PBEsol (partly with r²SCAN force constants) + T-matrix and Boltzmann transport predicts that interstitial Ni in wurtzite ZnO (P63mc) (charge +2, 2 unpaired electrons, no free-carrier scattering, 1e20 defects/cm³) (remark: the same calculation in r2SCAN missed its lab check on dopants that give free carriers; the defect's scattering is probably a little low; leaves out scattering by the defect's spin or reorientation) has a mean phonon-defect scattering rate at 1.5 THz (force-constant perturbation only) of 3.7 ns⁻¹, a mean phonon-defect scattering rate at 2 THz (force-constant perturbation only) of 44 ns⁻¹, a mean phonon-defect scattering rate at 3 THz (force-constant perturbation only) of 82 ns⁻¹ and a mean phonon-defect scattering rate at 4 THz (force-constant perturbation only) of 94 ns⁻¹. r²SCAN + T-matrix and Boltzmann transport gives a Cl-on-C substitution (Cl_C) in 4H-SiC (P6_3mc) (4H, on C(h), q = 0, 2S = 1, n_def = 1 × 10^20 cm^-3) (remark: this method missed its lab check; leaves out scattering by the defect's spin or reorientation) a mean phonon-defect scattering rate at 2 THz (force-constant perturbation only) of 0.14 ns⁻¹, a mean phonon-defect scattering rate at 3 THz (force-constant perturbation only) of 0.88 ns⁻¹, a mean phonon-defect scattering rate at 4 THz (force-constant perturbation only) of 3.6 ns⁻¹, a mean phonon-defect scattering rate at 6 THz (force-constant perturbation only) of 38 ns⁻¹, a mean phonon-defect scattering rate at 8 THz (force-constant perturbation only) of 160 ns⁻¹ and a mean phonon-defect scattering rate at 12 THz (force-constant perturbation only) of 120 ns⁻¹. r²SCAN + T-matrix and Boltzmann transport gives interstitial Pt in zinc-blende GaAs (F-43m) (neutral, 1e20 defects/cm³) (remark: this method missed its lab check; rough, as an atom is too loosely held to be harmonic) a mean phonon-defect scattering rate at 0.5 THz (force-constant perturbation only) of 0.57 ns⁻¹, a mean phonon-defect scattering rate at 1 THz (force-constant perturbation only) of 260 ns⁻¹, a mean phonon-defect scattering rate at 1.5 THz (force-constant perturbation only) of 55 ns⁻¹, a mean phonon-defect scattering rate at 2 THz (force-constant perturbation only) of 70 ns⁻¹, a mean phonon-defect scattering rate at 3 THz (force-constant perturbation only) of 92 ns⁻¹ and a mean phonon-defect scattering rate at 4 THz (force-constant perturbation only) of 41 ns⁻¹. r²SCAN + T-matrix and Boltzmann transport gives interstitial Cr in diamond-cubic Ge (Fd-3m) (charge +1, 5 unpaired electrons, no free-carrier scattering, 1e20 defects/cm³) (remark: this method missed its lab check on dopants that give free carriers; leaves out scattering by the defect's spin or reorientation) a mean phonon-defect scattering rate at 0.5 THz (force-constant perturbation only) of 0.023 ns⁻¹, a mean phonon-defect scattering rate at 1 THz (force-constant perturbation only) of 0.40 ns⁻¹, a mean phonon-defect scattering rate at 1.5 THz (force-constant perturbation only) of 3.3 ns⁻¹, a mean phonon-defect scattering rate at 2 THz (force-constant perturbation only) of 42 ns⁻¹, a mean phonon-defect scattering rate at 3 THz (force-constant perturbation only) of 20 ns⁻¹ and a mean phonon-defect scattering rate at 4 THz (force-constant perturbation only) of 30 ns⁻¹.